β-Si3N4(0001) with 6.0 F and 6.0 NH per nm², one impact of a neutral 25 eV Ar atom, incident along the normal, on a line that passes 0.15 Å from H 0.7 Å above the top and 0.52 Å from N 0.2 Å below the top, slab at 0 K, at the moment of the greatest force on the projectile / r2SCAN (remark: not checked against measurements; one trajectory, not a mean) / potential energy relative to the slab at rest and the projectile at infinity 11.66 eV
initially bare Si(100), with buckled dimers (p(2×2)), after adding 10.2 Cl per nm², one impact of a neutral 35 eV Ar atom, incident along the normal, on a line that passes 1.55 Å from Cl 0.7 Å below the top and 1.81 Å from Cl 1.9 Å below the top, slab at 0 K, at the moment of the greatest force on the projectile / r²SCAN+rVV10 on r²SCAN geometries (remark: not checked against measurements; one trajectory, not a mean) / potential energy relative to the slab at rest and the projectile at infinity 8.70 eV